According to DFT-PBEsol, interstitial Na in cubic BAs (F-43m) (charge +1) has a Na–B distance to the 4 nearest B neighbors of 2.18 Å, a Na–B bond-stretching force constant (4 nearest B neighbours) of 6.0 eV/Å², a Na–As distance to the 6 nearest As neighbors of 2.49 Å and a Na–As bond-stretching force constant (6 nearest As neighbours) of 5.2 eV/Å².